Simulation summary

With DFT-PBE, we obtain for a sheet of ZrPtSe2Te2 (Pm) (1 layer) (remark: doubtful) an ionization potential of 4.8 eV.